At the r2SCAN+rVV10 level, tris(methylcyclopentadienyl)yttrium adsorbed on bare W(110) slab (surface cell area 1.13 nm²) (remark: crowded by its periodic images; the adsorbed molecule has a nearly broken bond) shows a shortest distance from the molecule's C to the surface's W of 2.15 Å, a shortest distance from the molecule's Y to the surface's W of 3.15 Å, an elongation of the molecule's most stretched Y-C bond on adsorption of 86 % and a net Bader charge of the adsorbed molecule of -0.96 e.
According to HSE06-D3(BJ)//r2SCAN+rVV10, the reaction O-H* + HfCpCl3 → O-Hf(C5H5)Cl2* + HCl (HfCpCl3 = trichloro(cyclopentadienyl)hafnium) at a full inhibitor layer of acetic acid (bound by AcOH + OH* → C2H3O2* + H2O; 6.7 per nm²), less one molecule per cell, on amorphous HfO2 with 6.7 OH per nm² (1.19 nm² cell) (remark: not checked against measurements; a surface atom is drawn up, over an unknown barrier; one patch of a glass that a learned potential made) has a reaction energy (from the separated reactants to the adsorbed products) of 0.73 eV and a reaction energy (from the separated reactants to the separated products) of 1.10 eV.
According to transition-state theory on optB88-vdW//r2SCAN+rVV10, the reaction Ru(EtCp)(dmpd) → C14H19Ru* + H* (by C-H scission; Ru(EtCp)(dmpd) = (2,4-dimethylpentadienyl)(ethylcyclopentadienyl)ruthenium) on bare Mo(110) slab (1.12 nm² surface unit cell, gas-phase pressure of 10 Pa) (remark: r2SCAN+rVV10 missed its lab check on sticking probabilities; a lower path may exist; assumes that the H is carried off; crowded by its periodic images; the adsorbed molecule has a nearly broken bond) has a log10 of the net rate per site in s⁻¹, ignoring competing reactions (150 °C) of 3.5, a log10 of the net rate per site in s⁻¹, ignoring competing reactions (250 °C) of 4.1, a log10 of the net rate per site in s⁻¹, ignoring competing reactions (350 °C) of 4.1 and a log10 of the net rate per site in s⁻¹, ignoring competing reactions (450 °C) of 4.1.
According to rev-vdW-DF2//r2SCAN+rVV10, tetrakis(dimethylamido)hafnium adsorbed on a full inhibitor layer of p-toluidine (bound by toluidine → C7H8N* + ½ H2; 1.9 per nm²), less one molecule per cell, on bare Ru(0001) slab (surface cell area 1.57 nm²) (remark: not checked against measurements) has a molecular adsorption energy (negative if bound) of -1.79 eV.
According to transition-state theory on HSE06-D3(BJ)//r2SCAN+rVV10, the reaction Ru(C5H5)(CO)2* + H2 → RuH(C5H5)(CO)2* + H* (with that H on an atom that held the fragment) on O-Ru(C5H5)(CO)2*-bearing amorphous TiO2 (4.1 OH per nm²) from O-H* + Ru(C5H5)(C2H5)(CO)2 → O-Ru(C5H5)(CO)2* + C2H6 (1.46 nm² surface unit cell, gas-phase pressure of 10 Pa) (remark: not checked against measurements; a by-product's leaving isn't counted; a product has no bond to the surface, and might desorb; one patch of a glass that a learned potential made; other bonds change too; the product can fall back, so it assumes a further step that takes 1 s) has a log10 of the net rate per site in s⁻¹, ignoring competing reactions (150 °C) of -11.5, a log10 of the net rate per site in s⁻¹, ignoring competing reactions (250 °C) of -8.6, a log10 of the net rate per site in s⁻¹, ignoring competing reactions (350 °C) of -6.7 and a log10 of the net rate per site in s⁻¹, ignoring competing reactions (450 °C) of -5.8.
At the optB88-vdW//r2SCAN+rVV10 level, bis(ethylcyclopentadienyl)ruthenium adsorbed on a full inhibitor layer of acetone (bound by acetone → C3H5O* + ½ H2; 3.4 per nm²), less one molecule per cell, on clean TiN(100) surface (surface cell area 1.78 nm²) (remark: not checked against measurements) shows a molecular adsorption energy (negative if bound) of -1.32 eV.
At the r2SCAN+rVV10 level, the reaction O-H* + Ru(tmm)(CO)3 → O-Ru(CO)3(tmm·H)* (Ru(tmm)(CO)3 = tricarbonyl(trimethylenemethane)ruthenium) at a full inhibitor layer of (dimethylamino)trimethylsilane (bound by SiMe3(NMe2) + H* → SiC3H9* + C2H7N; 3.3 per nm²), less one molecule per cell, on Si-OH/Ge-H-terminated Si0.5Ge0.5(100), every dimer having OH on its Si and H on its Ge, on alternate sides of the row (surface cell area 1.22 nm²) (remark: one random arrangement of the alloy) shows a reacting H-C distance at the transition state of 1.23 Å, a reacting Ru-O distance at the transition state of 2.86 Å, a reacting O-H distance at the transition state of 1.49 Å and a reacting Ru-C distance at the transition state of 2.66 Å.
At the rev-vdW-DF2//r2SCAN+rVV10 level, the reaction Mo(CO)6 → Mo(CO)5* + CO on α-cristobalite SiO2(101) with 4.9 single silanols per nm² (1.63 nm² cell) (remark: r2SCAN+rVV10 missed its lab check on barriers) shows an activation barrier (from the adsorbed state) of 1.33 eV and a transition-state energy (relative to the separated reactants) of 0.90 eV.
According to transition-state theory on HSE06-D3(BJ)//r2SCAN+rVV10, the reaction Mo(PhEt)2 → C16H19Mo* + H* (by C-H scission; Mo(PhEt)2 = bis(ethylbenzene)molybdenum) on amorphous MoO3, OH coverage 4.1 nm⁻² (native MoOx model) (1.46 nm² surface unit cell, gas-phase pressure of 10 Pa) (remark: r2SCAN+rVV10 missed its lab check on sticking probabilities; a higher saddle may lie on the way; a lower path may exist; one patch of a glass that a learned potential made; the product can fall back, so it assumes a further step that takes 1 s; with estimated vibrations) has a log10 of the net rate per site in s⁻¹, ignoring competing reactions (150 °C) of -19.6, a log10 of the net rate per site in s⁻¹, ignoring competing reactions (250 °C) of -15.9, a log10 of the net rate per site in s⁻¹, ignoring competing reactions (350 °C) of -13.5 and a log10 of the net rate per site in s⁻¹, ignoring competing reactions (450 °C) of -11.7.
At the r2SCAN+rVV10 level, the reaction HfCp2Me2 → Hf(C5H5)2Me* + Me* (HfCp2Me2 = bis(cyclopentadienyl)dimethylhafnium) at a full inhibitor layer of acetic acid (bound by AcOH → C2H3O2* + ½ H2; 6.7 per nm²), less one molecule per cell, on bare Cu(111) slab (surface cell area 1.48 nm²) (remark: an unconfirmed saddle; the inhibitors move aside, over an unknown barrier) shows a reacting Hf-C distance at the transition state of 3.69 Å and a reacting C-Cu distance at the transition state of 2.12 Å.
At the transition-state theory on optB88-vdW//r2SCAN+rVV10 level, the reaction NiCp2 → NiC10H10* (in which the surface's Si-Si bond parts; NiCp2 = bis(cyclopentadienyl)nickel) on H-passivated Si(100)-2×1 with each dimer atom bonded to one H (1.18 nm² surface unit cell, gas-phase pressure of 10 Pa) (remark: r2SCAN+rVV10 missed its lab check on sticking probabilities; a spin crossing wasn't calculated; its electronic state is in doubt; with estimated vibrations) shows a log10 of the rate constant of the reaction from the adsorbed state in s⁻¹ (250 °C) of -3.2.
At the transition-state theory on rev-vdW-DF2//r2SCAN+rVV10 level, tetrakis(dimethylamido)hafnium adsorbed on a full inhibitor layer of aniline (bound by aniline → aniline*; 0.9 per nm²) on F-terminated amorphous Al2O3 (7.2 F nm⁻²) (surface cell area 1.11 nm²) (remark: not checked against measurements; one patch of a glass that a learned potential made; the slab has a lower form; with estimated vibrations) shows a Arrhenius activation energy of molecular desorption (250 °C) of 1.23 eV, a log10 of the rate constant of molecular desorption in s⁻¹ (150 °C) of 7.0, a log10 of the rate constant of molecular desorption in s⁻¹ (250 °C) of 9.9 and a log10 of the rate constant of molecular desorption in s⁻¹ (350 °C) of 11.8.
According to optB88-vdW//r2SCAN+rVV10, the reaction O-H* + MoCl5 → O-MoCl4* + HCl at a full inhibitor layer of (dimethylamino)trimethylsilane (bound by SiMe3(NMe2) + H* → SiC3H9* + C2H7N; 2.3 per nm²), less one molecule per cell, on hydroxylated rutile SnO2(110) (4.7 terminal and 4.7 bridging OH per nm²) (surface cell area 1.29 nm²) (remark: not checked against measurements; sensitive to the slab's thickness) has a transition-state energy (relative to the separated reactants) of -0.59 eV, an activation barrier (from the adsorbed state) of 0.86 eV, a shift of the transition-state energy by the inhibitor (inhibited less uninhibited surface, each at its best site) of 0.56 eV, a reaction energy (from the separated reactants to the adsorbed products) of -1.43 eV and a reaction energy (from the separated reactants to the separated products) of -1.16 eV.
According to HSE06-D3(BJ)//r2SCAN+rVV10, the reaction Mo(C6H6)* + H2 → MoH(C6H6)* + H* (with that H on an atom that held the fragment) on amorphous WO3 with 4.1 OH per nm² (a model of tungsten's native oxide), carrying the product of Mo(C6H6)2 → Mo(C6H6)* + C6H6 (surface cell area 1.46 nm²) (remark: not checked against measurements; one patch of a glass that a learned potential made; the precursor's own reaction is doubtful) has a reaction energy (from the separated reactants to the adsorbed products) of 0.58 eV.
According to transition-state theory on r2SCAN+rVV10, the reaction [C8H17O3P]H* + Hf(NMe2)4 → [C8H17O3P]Hf(NMe2)3* + HNMe2 (Hf(NMe2)4 = tetrakis(dimethylamido)hafnium) at a full inhibitor layer of octylphosphonic acid (bound by OctPO3H2 + NH2* → PC8H18O3* + NH3; 4.3 per nm²) on a-Si3N4 with 4.3 NH2/nm² and 4.3 NH/nm² (1.16 nm² surface unit cell, gas-phase pressure of 10 Pa) (remark: not checked against measurements; from a constrained structure, not a true saddle; its edge-sharing tetrahedra may be unusually reactive; one patch of a glass that a learned potential made; the final products' energy is unknown; the slab has a lower form; with estimated vibrations) has a log10 of the net rate per site in s⁻¹, ignoring competing reactions (150 °C) of -46.0, a log10 of the net rate per site in s⁻¹, ignoring competing reactions (250 °C) of -38.5 and a log10 of the net rate per site in s⁻¹, ignoring competing reactions (350 °C) of -33.4.
According to transition-state theory on rev-vdW-DF2//r2SCAN+rVV10, the reaction HfCp2Cl2 → Hf(C5H5)Cl2* + C5H5* (HfCp2Cl2 = dichlorobis(cyclopentadienyl)hafnium) on uncovered cubic TaN(100) in a distorted form (1.54 nm² surface unit cell, gas-phase pressure of 10 Pa) (remark: this method missed its lab check on sticking probabilities; a higher saddle may lie on the way; a structure isn't fully relaxed; its electronic state is in doubt; the ideal slab's distortion is peculiar to this cell; the product can fall back, so it assumes a further step that takes 1 s; the saddle covers only part of the step; with estimated vibrations) has a log10 of the net rate per site in s⁻¹, ignoring competing reactions (150 °C) of 3.7, a log10 of the net rate per site in s⁻¹, ignoring competing reactions (250 °C) of 3.1, a log10 of the net rate per site in s⁻¹, ignoring competing reactions (350 °C) of 2.6 and a log10 of the net rate per site in s⁻¹, ignoring competing reactions (450 °C) of 2.1.